DFT results

K2NiF4-type Sr2ZrO4 by GW (G0W0@PBE) → computed bandgap 5.0 eV
Co3Pd2Ni3 (Pm, No. 6), -1% (001) biaxial strain by PBE → computed bandgap 0.0 eV